[DFT-HSE06] Y3GaSe2 (Immm), (010) face, 5.7 Å film (remark: doubtful: it includes the strain energy of another functional's geometry): specific surface energy = 0.69 J m⁻²
[DFT-HSE06] TaNb4Se2S2 (C2/m), (001) face, 20.8 Å film: computed band gap = 0.00 eV
[DFT-PBEsol] La5Ga2 (C2/c), Cd substituting for Ga, 1 in 8: ΔE_sub = 0.73 eV
[GAM] K2TeS3 (P21/c), Sb substituting for Te, 1 in 4: ΔE_sub = 0.14 eV
[AM05] La2NiAu3Ge4 (P-4m2), neutral Ge-site vacancy (site 2 of 3), 30-atom cell, from the pure elements (remark: doubtful: it includes the strain energy of another functional's geometry): defect formation energy = 0.88 eV
[DD-PBE0] Zr3GeO8 (I-42m), Mn substituting for Zr (8-fold site), 1 in 6: computed HOMO-LUMO energy gap ΔEHL = 1.850 eV, net spin magnetisation per cell = 3 μ_B, max. atomic spin moment ms = 3.162 μ_B
[DFT-r2SCAN] Ta4FeP (P4/mcc), neutral Fe-on-Ta antisite defect, 24-atom cell (remark: doubtful): average outward breathing displacement of the defect's nearest neighbours = -0.017 angstrom, largest atomic shift in the host crystal = 0.098 angstrom
[MS2] rocksalt NaCl, (001) face, 5.6 Å film: ionization potential = 7.12 eV; vs experimental value: NaCl (Fm-3m): ionisation energy 8.54 eV (photoelectric threshold)